Relaxed structures from a DFT study of IrO2 (P42/mnm); rutile-type structure, in tension along [001]

They can include metastable forms, forms that only their symmetry keeps from distorting, and reference structures, such as a clean host or a free molecule. Many lattices were held, and may come from another functional.

The crystal (IrO2), relaxed in r2SCAN with its tensile strain held at 1% and its other strains free:
{"group": "P4_2/mnm", "cell": {"a": 4.473, "c": 3.193}, "sites": [["Ir", "2a", 0, 0, 0], ["O", "4f", 0.1905, 0.8095, 0.5]]}

The crystal (IrO2), relaxed in r2SCAN with its tensile strain held at 2.5% and its other strains free:
{"group": "P4_2/mnm", "cell": {"a": 4.453, "c": 3.24}, "sites": [["Ir", "2a", 0, 0, 0], ["O", "4f", 0.1892, 0.8108, 0.5]]}

The crystal (IrO2), relaxed in r2SCAN with its tensile strain held at 5% and its other strains free:
{"group": "P4_2/mnm", "cell": {"a": 4.424, "c": 3.319}, "sites": [["Ir", "2a", 0, 0, 0], ["O", "4f", 0.1874, 0.8126, 0.5]]}

The crystal (IrO2), relaxed in r2SCAN with its tensile strain held at 7.5% and its other strains free:
{"group": "P4_2/mnm", "cell": {"a": 4.4, "c": 3.398}, "sites": [["Ir", "2a", 0, 0, 0], ["O", "4f", 0.1861, 0.8139, 0.5]]}

The crystal (IrO2), relaxed in r2SCAN with its tensile strain held at 10% and its other strains free:
{"group": "P4_2/mnm", "cell": {"a": 4.38, "c": 3.477}, "sites": [["Ir", "2a", 0, 0, 0], ["O", "4f", 0.1853, 0.8147, 0.5]]}

The crystal (IrO2), relaxed in r2SCAN with its tensile strain held at 12.5% and its other strains free:
{"group": "P4_2/mnm", "cell": {"a": 4.364, "c": 3.556}, "sites": [["Ir", "2a", 0, 0, 0], ["O", "4f", 0.1848, 0.8152, 0.5]]}

The crystal (IrO2), relaxed in r2SCAN with its tensile strain held at 15% and its other strains free:
{"group": "P4_2/mnm", "cell": {"a": 4.35, "c": 3.635}, "sites": [["Ir", "2a", 0, 0, 0], ["O", "4f", 0.1846, 0.8154, 0.5]]}

The crystal (IrO2), relaxed in r2SCAN with its tensile strain held at 20% and its other strains free:
{"group": "P4_2/mnm", "cell": {"a": 4.312, "c": 3.793}, "sites": [["Ir", "2a", 0, 0, 0], ["O", "4f", 0.1868, 0.8132, 0.5]]}

The crystal (IrO2), relaxed in r2SCAN with its tensile strain held at 17.5% and its other strains free:
{"group": "P4_2/mnm", "cell": {"a": 4.33, "c": 3.714}, "sites": [["Ir", "2a", 0, 0, 0], ["O", "4f", 0.1855, 0.8145, 0.5]]}

The crystal (IrO2), relaxed in PBEsol with its tensile strain held at 1% and its other strains free:
{"group": "P4_2/mnm", "cell": {"a": 4.458, "c": 3.185}, "sites": [["Ir", "2a", 0, 0, 0], ["O", "4f", 0.1902, 0.8098, 0.5]]}

The crystal (IrO2), relaxed in PBEsol with its tensile strain held at 2.5% and its other strains free:
{"group": "P4_2/mnm", "cell": {"a": 4.437, "c": 3.233}, "sites": [["Ir", "2a", 0, 0, 0], ["O", "4f", 0.1889, 0.8111, 0.5]]}

The crystal (IrO2), relaxed in PBEsol with its tensile strain held at 5% and its other strains free:
{"group": "P4_2/mnm", "cell": {"a": 4.406, "c": 3.312}, "sites": [["Ir", "2a", 0, 0, 0], ["O", "4f", 0.187, 0.813, 0.5]]}

The crystal (IrO2), relaxed in PBEsol with its tensile strain held at 7.5% and its other strains free:
{"group": "P4_2/mnm", "cell": {"a": 4.382, "c": 3.39}, "sites": [["Ir", "2a", 0, 0, 0], ["O", "4f", 0.1857, 0.8143, 0.5]]}

The crystal (IrO2), relaxed in PBEsol with its tensile strain held at 10% and its other strains free:
{"group": "P4_2/mnm", "cell": {"a": 4.362, "c": 3.469}, "sites": [["Ir", "2a", 0, 0, 0], ["O", "4f", 0.1848, 0.8152, 0.5]]}

The crystal (IrO2), relaxed in PBEsol with its tensile strain held at 12.5% and its other strains free:
{"group": "P4_2/mnm", "cell": {"a": 4.344, "c": 3.548}, "sites": [["Ir", "2a", 0, 0, 0], ["O", "4f", 0.1843, 0.8157, 0.5]]}

The crystal (IrO2), relaxed in PBEsol with its tensile strain held at 15% and its other strains free:
{"group": "P4_2/mnm", "cell": {"a": 4.324, "c": 3.627}, "sites": [["Ir", "2a", 0, 0, 0], ["O", "4f", 0.1848, 0.8152, 0.5]]}

The crystal (IrO2), relaxed in PBEsol with its tensile strain held at 20% and its other strains free:
{"group": "P4_2/mnm", "cell": {"a": 4.29, "c": 3.785}, "sites": [["Ir", "2a", 0, 0, 0], ["O", "4f", 0.187, 0.813, 0.5]]}

The crystal (IrO2), relaxed in PBEsol with its tensile strain held at 17.5% and its other strains free:
{"group": "P4_2/mnm", "cell": {"a": 4.307, "c": 3.706}, "sites": [["Ir", "2a", 0, 0, 0], ["O", "4f", 0.1857, 0.8143, 0.5]]}

The crystal (IrO2), relaxed in RPBE with its tensile strain held at 1% and its other strains free:
{"group": "P4_2/mnm", "cell": {"a": 4.552, "c": 3.224}, "sites": [["Ir", "2a", 0, 0, 0], ["O", "4f", 0.191, 0.809, 0.5]]}

The crystal (IrO2), relaxed in RPBE with its tensile strain held at 2.5% and its other strains free:
{"group": "P4_2/mnm", "cell": {"a": 4.532, "c": 3.272}, "sites": [["Ir", "2a", 0, 0, 0], ["O", "4f", 0.1897, 0.8103, 0.5]]}

The crystal (IrO2), relaxed in RPBE with its tensile strain held at 5% and its other strains free:
{"group": "P4_2/mnm", "cell": {"a": 4.503, "c": 3.351}, "sites": [["Ir", "2a", 0, 0, 0], ["O", "4f", 0.1881, 0.8119, 0.5]]}

The crystal (IrO2), relaxed in RPBE with its tensile strain held at 7.5% and its other strains free:
{"group": "P4_2/mnm", "cell": {"a": 4.48, "c": 3.431}, "sites": [["Ir", "2a", 0, 0, 0], ["O", "4f", 0.187, 0.813, 0.5]]}

The crystal (IrO2), relaxed in RPBE with its tensile strain held at 10% and its other strains free:
{"group": "P4_2/mnm", "cell": {"a": 4.46, "c": 3.511}, "sites": [["Ir", "2a", 0, 0, 0], ["O", "4f", 0.1864, 0.8136, 0.5]]}

The crystal (IrO2), relaxed in RPBE with its tensile strain held at 12.5% and its other strains free:
{"group": "P4_2/mnm", "cell": {"a": 4.441, "c": 3.591}, "sites": [["Ir", "2a", 0, 0, 0], ["O", "4f", 0.1863, 0.8137, 0.5]]}

The crystal (IrO2), relaxed in RPBE with its tensile strain held at 17.5% and its other strains free:
{"group": "P4_2/mnm", "cell": {"a": 4.407, "c": 3.75}, "sites": [["Ir", "2a", 0, 0, 0], ["O", "4f", 0.1884, 0.8116, 0.5]]}

The crystal (IrO2), relaxed in RPBE with its tensile strain held at 20% and its other strains free:
{"group": "P4_2/mnm", "cell": {"a": 4.391, "c": 3.83}, "sites": [["Ir", "2a", 0, 0, 0], ["O", "4f", 0.1902, 0.8098, 0.5]]}

The crystal (IrO2), relaxed in RPBE with its tensile strain held at 15% and its other strains free:
{"group": "P4_2/mnm", "cell": {"a": 4.424, "c": 3.671}, "sites": [["Ir", "2a", 0, 0, 0], ["O", "4f", 0.1872, 0.8128, 0.5]]}
